First-principles data

Formula & Case & Functional & Lowest optical phonon frequency at q = 0 [cm^-1] \\
\hline
solid Zr(C13H14)(OMe)(Me) (C13H14 has SMILES CC(C)(c1ccc[cH-]1)c1ccc[cH-]1) & molecular solid, P21/c, 4 f.u. per primitive cell & rev-vdW-DF2 & 28 \\